Zr4CoPd (P4/mcc) was studied in PET-OMat-S (machine-learned potential), where its frequency of the lowest Γ-point optical mode (negative values denote imaginary frequencies) equals 79.07 cm^-1.

Within MVS, a (100) film of Pd8Ag (~8 Å slab cut parallel to the {110} planes of the cubic parent structure) is found to have a vacuum work function of 4.50 eV.

Within r2SCAN, Cl substituting for F in SrHF (P4/nmm) (1 in 8) is found to have a computed widest DOS gap near the Fermi level EF of 3.228 eV and a computed gap between the highest occupied and lowest unoccupied levels of 3.228 eV.

Mo4As5P (Cm) was studied in PET-MAD-S 1.6 (machine-learned potential), where its formation energy equals -0.29 eV atom⁻¹.

A Li_Pd center (next to 11 Ag and 1 Pd) in Pd3Ag13 (Amm2) (1 out of 6) was studied in HSE06, where its DOS within ~0.4 eV of EF equals 0.221 states/eV per atom.

A neutral V_Ge center in SrRh6Ge3Si (P-6m2) (33-atom simulation cell) was studied in HSE06, where its DOS within ~0.4 eV of EF equals 0.381 states/eV per atom.

A sheet of BiSb3S3Te3 (Pm) (2L) was studied in HSE06+D3, where its average nearest-neighbor distance ⟨dNN⟩ equals 2.674 angstrom, its vertical height h between the lowest and highest atoms equals 17.96 angstrom and its mean spacing of neighbouring layers equals 10.24 angstrom.

Within r2SCAN, a neutral Hf_Zr center (site 1 of 2) in Hf3Zr2N5 (Cm) (30-atom simulation cell) is found to have a DOS within ~0.4 eV of EF of 0.305 states/eV per atom.

Ta3Mo (I4/mmm) was studied in r2SCAN+SOC, where its DOS within ~0.2 eV of EF equals 1.029 states/eV per atom.

D03 Mg3Pr was studied in mBEEF, where its magnetization M equals 0.65 Bohr magnetons per atom.

Sc3Te2Se2(110) surface (C2/m) (7.4-Å-thick slab) was studied in r2SCAN, where its vacuum work function equals 4.10 eV.

A neutral V_Y center in YAuSi (P31m) (27-atom simulation cell) was studied in LDA, where its DOS within ~0.4 eV of EF equals 0.366 states/eV per atom.